Simulation summary

Q: What does PBEsol ΔSCF on r2SCAN+rVV10 geometries give for a C atom (bonded to 3 H and C; C-C 1.53 Å; one of 2 alike) of intact adsorbed Hf(NEtMe)4 on amorphous SiO₂ bearing 4.1 OH groups per square nanometer (θ = 0.69 nm⁻²) (remark: its lab check passed, but had no case like this; one small patch, and a learned potential made the glass; the surface is metastable, as it has a lower form; at best metastable, as a reacted form is lower)?
A: The binding energy Eb of the carbon 1s level with respect to the vacuum level of the surface without adsorbates (calibrated to one measured line) is 290.36 eV.

Task: estimate the RPBE-D3//r2SCAN+rVV10 result for chlorine atom adsorbed on an amorphous InGaZnO₄ film surface with 6.9 × 10¹⁴ OH/cm² (θ = 0.86 nm⁻²) (remark: not checked against measurements; one small patch, and a learned potential made the glass; the surface is metastable, as it has a lower form).
Answer: adsorption energy (negative if bound) -1.14 eV and ΔE_ads relative to ½ Cl₂(g) 0.16 eV